Computed values

Within r2SCAN+rVV10, monoclinic NbTiS4 (P2/m) is found to have an intensity reflection coefficient at 450 nm of 20 %, an intensity reflection coefficient at 550 nm of 38 %, an intensity reflection coefficient at 633 nm of 45 % and an intensity reflection coefficient at 650 nm of 45 %.
Within r2SCAN, monoclinic CuNiHf4P2 (Pm) is found to have an intensity reflection coefficient at 450 nm of 41 %, an intensity reflection coefficient at 550 nm of 40 %, an intensity reflection coefficient at 633 nm of 43 % and an intensity reflection coefficient at 650 nm of 44 %.